Relaxed structures from a DFT study of SiMe3(OMe) adsorbed on Si(111), with one H on each top Si atom

They can include metastable forms and reference structures, such as a clean host or a free molecule. Learned potentials proposed many of the starting structures, and made any amorphous part.

A slab (C4H30OSi55), relaxed in r2SCAN+rVV10 with the first 27 atoms held:
90
Lattice="11.531 0 0 -5.7655 9.9862 0 0 0 31" pbc="T T F"
H 1.922 1.11 5
H 5.766 1.11 5
H 9.609 1.11 5
H 0 4.438 5
H 3.844 4.438 5
H 7.687 4.438 5
H -1.922 7.767 5
H 1.922 7.767 5
H 5.766 7.767 5
Si 1.922 1.11 6.496
Si 5.766 1.11 6.496
Si 9.609 1.11 6.496
Si 0 4.438 6.496
Si 3.844 4.438 6.496
Si 7.687 4.438 6.496
Si -1.922 7.767 6.496
Si 1.922 7.767 6.496
Si 5.766 7.767 6.496
Si 0 0 7.28
Si 3.844 0 7.28
Si 7.687 0 7.28
Si -1.922 3.329 7.28
Si 1.922 3.329 7.28
Si 5.766 3.329 7.28
Si -3.844 6.657 7.28
Si 0 6.657 7.28
Si 3.844 6.657 7.28
Si 0 0 9.629
Si 3.843 0.001 9.626
Si -1.921 3.328 9.629
Si 1.922 3.329 9.63
Si 5.766 3.33 9.629
Si -3.844 6.656 9.63
Si 0.002 6.655 9.63
Si 3.845 6.656 9.631
Si 1.921 9.985 9.627
Si 0.001 2.219 10.417
Si 3.845 2.218 10.413
Si 7.688 2.217 10.412
Si -1.921 5.547 10.417
Si 1.925 5.547 10.422
Si 5.768 5.548 10.423
Si -3.842 8.877 10.412
Si -0.002 8.876 10.409
Si 3.843 8.876 10.416
Si 0.002 2.219 12.769
Si 3.845 2.219 12.763
Si 7.688 2.215 12.761
Si -1.92 5.545 12.769
Si 1.928 5.544 12.777
Si 5.768 5.548 12.778
Si -3.844 8.878 12.761
Si -0.005 8.877 12.758
Si 3.844 8.878 12.767
Si 1.925 1.109 13.527
Si 5.766 1.107 13.525
Si 9.61 1.111 13.529
Si 0.003 4.438 13.534
Si 3.852 4.432 13.539
Si 7.69 4.431 13.527
Si -1.924 7.766 13.526
Si 1.916 7.771 13.519
Si 5.768 7.771 13.527
H 1.926 1.105 15.023
H 5.768 1.104 15.021
H 9.607 1.116 15.025
H 0 4.436 15.031
H 3.867 4.409 15.031
H 7.699 4.407 15.022
H -1.922 7.771 15.023
H 1.891 7.79 15.013
H 5.773 7.794 15.018
H 2.378 5.848 16.36
H 3.722 8.686 16.357
H 7.287 6.099 16.57
O 5.319 6.101 17.117
C 2.548 5.807 17.438
C 6.654 6.501 17.363
H 6.764 7.592 17.365
C 3.874 8.585 17.433
H 2.66 4.757 17.718
H 4.758 9.169 17.7
H 1.651 6.194 17.928
Si 4.047 6.791 17.926
H 3.018 9.046 17.932
H 7.011 6.113 18.323
C 4.341 6.683 19.768
H 4.489 5.648 20.085
H 5.22 7.255 20.073
H 3.487 7.08 20.322

A slab (C4H30OSi55), relaxed in r2SCAN+rVV10 with the first 27 atoms held:
90
Lattice="11.531 0 0 -5.7655 9.9862 0 0 0 31" pbc="T T F"
H 1.922 1.11 5
H 5.766 1.11 5
H 9.609 1.11 5
H 0 4.438 5
H 3.844 4.438 5
H 7.687 4.438 5
H -1.922 7.767 5
H 1.922 7.767 5
H 5.766 7.767 5
Si 1.922 1.11 6.496
Si 5.766 1.11 6.496
Si 9.609 1.11 6.496
Si 0 4.438 6.496
Si 3.844 4.438 6.496
Si 7.687 4.438 6.496
Si -1.922 7.767 6.496
Si 1.922 7.767 6.496
Si 5.766 7.767 6.496
Si 0 0 7.28
Si 3.844 0 7.28
Si 7.687 0 7.28
Si -1.922 3.329 7.28
Si 1.922 3.329 7.28
Si 5.766 3.329 7.28
Si -3.844 6.657 7.28
Si 0 6.657 7.28
Si 3.844 6.657 7.28
Si 0.001 0 9.629
Si 7.686 -0.001 9.627
Si -1.921 3.328 9.629
Si 1.922 3.33 9.63
Si 5.766 3.331 9.63
Si 0.002 6.657 9.628
Si 3.846 6.656 9.631
Si 7.686 6.657 9.63
Si -1.923 9.984 9.627
Si 0.001 2.219 10.417
Si 3.845 2.216 10.41
Si 7.687 2.218 10.414
Si -1.92 5.548 10.414
Si 1.923 5.549 10.42
Si 5.767 5.548 10.426
Si -3.843 8.876 10.417
Si -0.001 8.876 10.413
Si 3.843 8.877 10.411
Si 0.002 2.219 12.769
Si 3.844 2.216 12.758
Si 7.688 2.216 12.764
Si -1.918 5.548 12.764
Si 1.926 5.549 12.774
Si 5.766 5.549 12.783
Si -3.848 8.874 12.769
Si -0.001 8.875 12.764
Si 3.844 8.879 12.759
Si 1.925 1.108 13.527
Si 5.765 1.107 13.526
Si 9.61 1.108 13.528
Si 0.003 4.439 13.53
Si 3.844 4.428 13.528
Si 7.695 4.434 13.524
Si -1.923 7.766 13.53
Si 1.924 7.773 13.526
Si 5.759 7.772 13.536
H 1.931 1.113 15.024
H 5.763 1.104 15.022
H 9.608 1.105 15.024
H -0.003 4.438 15.027
H 3.841 4.4 15.017
H 7.723 4.419 15.018
H -1.92 7.763 15.026
H 1.923 7.797 15.021
H 5.742 7.8 15.028
H 5.844 3.5 16.394
H 7.098 6.323 16.426
H 2.184 5.981 16.474
O 4.129 6.04 17.097
H 2.714 4.515 17.314
C 2.796 5.609 17.298
C 5.623 3.591 17.46
C 6.883 6.39 17.494
H 4.736 2.987 17.667
H 6.736 7.444 17.74
Si 5.39 5.38 17.946
H 6.456 3.145 18.009
H 7.767 6.038 18.032
H 2.391 6.003 18.236
C 5.041 5.489 19.778
H 4.165 4.901 20.06
H 4.864 6.523 20.084
H 5.886 5.111 20.358

A slab (C4H30OSi55), relaxed in r2SCAN+rVV10 with the first 27 atoms held:
90
Lattice="11.531 0 0 -5.7655 9.9862 0 0 0 31" pbc="T T F"
H 1.922 1.11 5
H 5.766 1.11 5
H 9.609 1.11 5
H 0 4.438 5
H 3.844 4.438 5
H 7.687 4.438 5
H -1.922 7.767 5
H 1.922 7.767 5
H 5.766 7.767 5
Si 1.922 1.11 6.496
Si 5.766 1.11 6.496
Si 9.609 1.11 6.496
Si 0 4.438 6.496
Si 3.844 4.438 6.496
Si 7.687 4.438 6.496
Si -1.922 7.767 6.496
Si 1.922 7.767 6.496
Si 5.766 7.767 6.496
Si 0 0 7.28
Si 3.844 0 7.28
Si 7.687 0 7.28
Si -1.922 3.329 7.28
Si 1.922 3.329 7.28
Si 5.766 3.329 7.28
Si -3.844 6.657 7.28
Si 0 6.657 7.28
Si 3.844 6.657 7.28
Si 0.002 -0.001 9.628
Si 7.688 0 9.629
Si -1.921 3.328 9.629
Si 1.923 3.329 9.63
Si 5.766 3.329 9.63
Si -3.844 6.656 9.628
Si 0.002 6.657 9.63
Si 3.843 6.656 9.63
Si -1.92 9.984 9.627
Si 0.002 2.218 10.416
Si 3.845 2.216 10.411
Si 7.688 2.219 10.417
Si -1.921 5.547 10.414
Si 1.922 5.547 10.423
Si 5.767 5.548 10.418
Si -3.841 8.875 10.413
Si 0.002 8.875 10.418
Si 3.845 8.876 10.413
Si 0.003 2.216 12.768
Si 3.845 2.215 12.759
Si 7.689 2.218 12.769
Si -1.922 5.548 12.764
Si 1.925 5.548 12.778
Si 5.766 5.548 12.771
Si -3.841 8.873 12.763
Si 0.006 8.874 12.77
Si 3.846 8.877 12.763
Si 1.926 1.104 13.527
Si 5.766 1.108 13.528
Si 9.612 1.108 13.53
Si -0.002 4.436 13.526
Si 3.848 4.43 13.523
Si 7.689 4.437 13.529
Si -1.918 7.765 13.529
Si 1.93 7.769 13.536
Si 5.767 7.77 13.528
H 1.929 1.096 15.022
H 5.761 1.113 15.025
H 9.613 1.105 15.025
H -0.024 4.431 15.021
H 3.852 4.412 15.012
H 7.695 4.437 15.026
H -1.92 7.761 15.026
H 1.942 7.788 15.029
H 5.767 7.789 15.023
H 1.91 3.443 16.323
H 5.673 5.907 16.497
H 0.781 6.274 16.587
H 5.152 4.355 17.169
O 3.743 5.9 17.164
C 5.077 5.443 17.284
C 2.218 3.444 17.37
H 3.116 2.826 17.451
C 1.008 6.247 17.655
H 1.431 2.949 17.946
Si 2.497 5.185 17.989
H 1.172 7.274 17.989
H 0.127 5.86 18.172
H 5.504 5.721 18.254
C 2.901 5.136 19.812
H 3.772 4.508 20.016
H 3.112 6.136 20.198
H 2.066 4.727 20.386

A slab (C4H30OSi55), relaxed in r2SCAN+rVV10 with the first 27 atoms held:
90
Lattice="11.531 0 0 -5.7655 9.9862 0 0 0 31" pbc="T T F"
H 1.922 1.11 5
H 5.766 1.11 5
H 9.609 1.11 5
H 0 4.438 5
H 3.844 4.438 5
H 7.687 4.438 5
H -1.922 7.767 5
H 1.922 7.767 5
H 5.766 7.767 5
Si 1.922 1.11 6.496
Si 5.766 1.11 6.496
Si 9.609 1.11 6.496
Si 0 4.438 6.496
Si 3.844 4.438 6.496
Si 7.687 4.438 6.496
Si -1.922 7.767 6.496
Si 1.922 7.767 6.496
Si 5.766 7.767 6.496
Si 0 0 7.28
Si 3.844 0 7.28
Si 7.687 0 7.28
Si -1.922 3.329 7.28
Si 1.922 3.329 7.28
Si 5.766 3.329 7.28
Si -3.844 6.657 7.28
Si 0 6.657 7.28
Si 3.844 6.657 7.28
Si -1.921 3.328 9.629
Si 1.923 3.329 9.628
Si 5.767 3.33 9.629
Si -3.843 6.657 9.63
Si 0.001 6.656 9.629
Si 3.844 6.657 9.63
Si -1.922 9.985 9.626
Si 1.923 9.985 9.63
Si 5.764 9.985 9.63
Si 0.002 2.218 10.413
Si 3.846 2.218 10.41
Si 7.688 2.219 10.414
Si -1.921 5.547 10.417
Si 1.923 5.547 10.419
Si 5.766 5.548 10.42
Si -3.843 8.876 10.414
Si -0.001 8.876 10.412
Si 3.843 8.874 10.423
Si 0.004 2.219 12.764
Si 3.848 2.215 12.759
Si 7.688 2.219 12.765
Si -1.92 5.547 12.769
Si 1.922 5.55 12.772
Si 5.767 5.549 12.773
Si -3.843 8.876 12.764
Si 0 8.875 12.761
Si 3.839 8.872 12.778
Si 1.927 1.109 13.525
Si 5.768 1.106 13.527
Si 9.612 1.11 13.519
Si 0.002 4.436 13.53
Si 3.845 4.431 13.524
Si 7.69 4.436 13.531
Si -1.921 7.767 13.528
Si 1.914 7.767 13.539
Si 5.768 7.771 13.532
H 1.938 1.113 15.022
H 5.766 1.107 15.024
H 9.615 1.124 15.011
H 0.001 4.432 15.027
H 3.849 4.404 15.02
H 7.691 4.433 15.028
H -1.92 7.77 15.024
H 1.886 7.781 15.03
H 5.79 7.782 15.027
H 3.468 6.442 16.281
H -0.139 0.447 16.535
H 8.344 1.202 16.917
H 4.939 6.923 17.139
O 3.375 8.309 17.095
C 3.844 6.978 17.155
C 11.414 0.042 17.549
H -5.179 9.191 17.553
C 8.481 0.9 17.957
H 3.482 6.47 18.055
Si 3.944 9.498 18.098
H 0.291 0.812 18.209
H 7.507 0.593 18.344
H 8.807 1.778 18.519
C 4.022 8.86 19.852
H 4.741 8.044 19.959
H 3.048 8.492 20.183
H 4.328 9.653 20.539
